{"formula": "oxygen vacancy in low-density amorphous InGaZnO4 (5.53 g/cm³)", "case": "168-atom sample no. 7", "xc": "DD-PBE0 + transition-state theory with r2SCAN prefactors", "remark": "a learned potential made the glass; not checked against measurements", "common logarithm of the defect's diffusion coefficient in cm² s⁻¹, charge state +2, 100 °C": -24.2, "common logarithm of the defect's diffusion coefficient in cm² s⁻¹, charge state +2, 200 °C": -19.2, "common logarithm of the defect's diffusion coefficient in cm² s⁻¹, charge state +2, 300 °C": -15.9, "common logarithm of the defect's diffusion coefficient in cm² s⁻¹, charge state +2, 400 °C": -13.7}